Calculated properties

gaseous MgBr2, name: magnesium dibromide; G0W0@ωB97X-D3(BJ)//ωB97X-D3(BJ) (remark: not checked against measurements); electron binding energy of occupied level 2, numbered downward from the highest with degenerate levels taken together 11.8 eV; electron binding energy of occupied level 3, numbered downward from the highest with degenerate levels taken together 12.6 eV; electron binding energy of occupied level 4, numbered downward from the highest with degenerate levels taken together 23.6 eV
gaseous BaH2, name: barium dihydride; G0W0@ωB97X-D3(BJ)//ωB97X-D3(BJ) (remark: not checked against measurements); electron binding energy of occupied level 2, numbered downward from the highest with degenerate levels taken together 7.6 eV